DFT results

Within EV93, Sr2AsI(11-20) surface [R-3m] (film 4.6 angstroms in thickness) is found to have a CBM depth below vacuum of 2.1 eV.